* α-cristobalite SiO2(101) with 4.9 single silanols per nm², band of the Si-O stretch of OH bonded to Si (the lower in wavenumber of 2 such; 2 modes per cell) at the reacting site after the step O-H* + Mo(NMe2)4 → O-Mo(NMe2)3* + HNMe2, 1.6 nm² cell: r2SCAN+rVV10 (remark: such values missed their lab check in r2SCAN+rVV10; the product may have lower forms) harmonic wavenumber of the band's lowest mode 907 cm-1, harmonic wavenumber of the band's highest mode 912 cm-1, harmonic wavenumber (as seen by a field normal to the surface) 912 cm-1, harmonic wavenumber (as seen by a field parallel to the surface) 907 cm-1
* MgF2(110), reaction Mg(en)* + 2 F* → Mg vacancy + MgF2(en)(g) (en = ethylenediamine) at a top Mg atom (originally bonded to 5 F), periodic surface cell, 1.58 nm² in area: RPBE//r2SCAN+rVV10 (remark: not checked against measurements) desorption energy of the etch product 4.17 eV
* a P vacancy near the interface of pseudomorphic In0.5Ga0.5P on GaAs(001), 6.3 Å into the In0.5Ga0.5P from interface 1, at a site bonded to 2 Ga + 2 In: hybrid DFT (HSE06) (remark: one site in one model; a metastable level; this method missed its lab check) transition level above valence band of In0.5Ga0.5P (0/-1) 1.19 eV, transition level below conduction band of In0.5Ga0.5P (0/-1) 0.57 eV
* hydrogenated amorphous silicon carbide (a-SiC:H, 42 at.% H, Si40C44H60 cell), reaction Si-CH3 + HBr → Si-Br + CH4 of one molecule with one Si-CH3 bond, at one 1.89 Å bond picked as typical, with the attacked Si bonded to 3 C and 1 Si, and the leaving C to 3 H and 1 Si at angles of 107°, 107° and 119° to the bond: r2SCAN on r2SCAN+rVV10 geometries (remark: the same calculation in r2SCAN+rVV10 missed its lab check on reaction energies; the glass is a bond-switching model) reaction energy (from the free gas and the empty glass, with the by-product removed to the gas, negative if favourable) -1.18 eV
* the reaction HCl* → Cl* + H* on Si-terminated IrSi(011) (axes b < a < c) precovered with 5.1 OH per nm², 1.57 nm² cell: rev-vdW-DF2 (remark: this method missed its lab check on clean surfaces' barriers) activation barrier from the adsorbed reactant 0.14 eV, reverse activation barrier from the separately adsorbed products 0.84 eV, energy of the transition state less that on the clean surface, both relative to the gas -0.04 eV
* Nb2N [#162], interstitial O (O_i) diffusion, highest saddle point for diffusion in the (001) plane, O coordinated by 4 Nb: DFT (r2SCAN) shortest O-Nb distance 2.00 Å, distance of O from the nearest ideal Nb site 1.55 Å, length of O's hop 1.74 Å
* gaseous NbF4(NEtMe), name: (ethylmethylamido)tetrafluoroniobium: ωB97X-D3(BJ) Hirshfeld charge on the Nb atom 1.02 e, least positive Hirshfeld charge on one F atom -0.28 e, most positive Hirshfeld charge on one F atom -0.27 e, Hirshfeld charge on the ethylmethylamido ligand 0.07 e
* aqueous cleavage of the Si-O bond of Si(CH3)(OH)2-OSiH3 (a cluster model of a low-k organosilicate) by H2O2 (keeping its O-O bond), 3 added explicit waters, c(etchant) = 1 mol/L, along the associative path: LC-ωPBE-D3(BJ)/SMD//B3LYP-D4 (remark: this method missed its lab check; in ωB97M-V/SMD it lies below a neighboring minimum, so is no barrier from that side) Gibbs energy of the first transition state relative to the separated reactants (Si-O forms and 2 H transfers, 25 °C) 97.0 kJ/mol, Gibbs energy of the second transition state relative to the separated reactants (H transfer, 25 °C) 99.5 kJ/mol
* the reaction Rh(acac)(cod)* → Rh(CH3C(O)CHC(CH2)O)(cod)* + H* on Rh(211) precovered with 4.5 Si per nm², 1.78 nm² cell, acac: acetylacetonate, cod: 1,5-cyclooctadiene: optB88-vdW//rev-vdW-DF2 (remark: the same calculation in rev-vdW-DF2 missed its lab check on clean surfaces' barriers; the clean surface was searched harder than the layer; it binds differently on the clean surface) energy of the transition state less that on the clean surface, both relative to the gas 0.50 eV
* bixbyite In2O3 [Ia-3], Mn on In's site, C2-symmetric In site, charge +1, 3 unpaired electrons: DFT-PBEsol distance from Mn to O (the 2 nearest O) 1.93 Å, stretching force constant between Mn and O (the 2 nearest O) 4.0 eV/Å², distance from Mn to O (the 3rd to 4th nearest O) 1.97 Å, stretching force constant between Mn and O (the 3rd to 4th nearest O) 2.0 eV/Å², distance from Mn to O (the 5th to 6th nearest O) 2.00 Å, stretching force constant between Mn and O (the 5th to 6th nearest O) 2.4 eV/Å²
* amorphous gallium zinc oxide with an atomic Ga:Zn ratio of 5:1, Ga atom (bonded to 4 O; to 5 O without the defect; 3.78 Å from the defect) at an O vacancy holding one H (charge -1; as H on metal; the missing O was bonded to 3 Ga and 1 Zn; nearest metals Ga at 1.6 Å, Ga at 1.7 Å, Ga at 2.3 Å, Zn at 2.6 Å and Ga at 3.4 Å): DFT (r2SCAN) (remark: such values missed their lab check; a learned potential made the glass; metals trap two of the electrons) quadrupole coupling C_Q of ⁷¹Ga -20.8 MHz, field-gradient asymmetry η 0.52
* B out-diffusion at the Ru(10-11) surface, B_sub → B_ads at 1.5 atoms nm⁻², minimum-energy sites, subsurface site taken within the first 2.15 Å: BEEF-vdW + harmonic transition-state theory on rescaled rev-vdW-DF2 geometries and vibrations (remark: not checked against measurements; a host atom moved far off its site) log10 of the rate constant in s⁻¹ (200 °C) 7.8, log10 of the rate constant in s⁻¹ (300 °C) 8.8, log10 of the rate constant in s⁻¹ (400 °C) 9.4
* the aqueous equilibrium [Ce(H3SiO4)(H2O)7]²⁺ + H3SiO4⁻ ⇌ [Ce(H3SiO4)2(H2O)6]⁺ + H2O, ligand, in any protonation state: silicate: r2SCAN-D4/SMD//B3LYP-D4 with no outer waters (remark: the same calculation in ωB97M-V/SMD missed its lab check; the method's mean absolute error on like measurements is 10.1 log units; Ce's f orbital was held fixed, which can move it by several kJ/mol) log10 of the binding constant at 25 °C 10.1
* cleavage of TaF5* into TaF4* + F* on an Al3Ta(110) slab terminated by Al and pre-covered by 7.2 CH3 per nm², slab area 1.4 × 10⁻¹⁴ cm² per cell: harmonic transition-state theory on optB88-vdW//rev-vdW-DF2 (remark: the same calculation in rev-vdW-DF2 missed its lab check on clean surfaces' barriers; the layer has a lower arrangement that the search missed; the saddle has no imaginary mode on a rigid slab; the layer rearranges into a lower form than its reference; any barrier to entering the layer is left out; may be too fast, as any rise to the separated fragments isn't counted) log10 of the reaction probability per collision from the gas (300 °C, if the layer doesn't block it) -4.3
* rutile GeO2, complex formed by Ge-site As and Ge-site As, charge +1, spin 1/2, about C2v symmetry, nucleus: O with 2 As at 1.81 to 2.01 Å and 1 Ge at 1.95 Å, 2.01 Å from the atom with the most spin, mean of 2 alike: hybrid DFT (HSE06) (remark: this charge is never the stable one) principal ¹⁷O hyperfine value (smallest in size) -106 MHz, principal ¹⁷O hyperfine value (middle in size) -107 MHz, principal ¹⁷O hyperfine value (largest in size) -151 MHz, core-polarization part of the isotropic ¹⁷O hyperfine coupling 9.95 MHz
* ZrSiO4 [I41/amd], P on O's site: DD-RSH-CAM (remark: this method missed its lab check on levels) zero phonon line (hole capture at charge -1) 4.95 eV, relaxation energy (hole capture at charge -1) 0.93 eV, mean phonon energy (hole capture at charge -1) 76 meV, lower bound on the Huang Rhys factor (hole capture at charge -1) 12.2, classical barrier to nonradiative capture (hole capture at charge -1) 4.37 eV, emission peak if radiative (hole capture at charge -1) 4.02 eV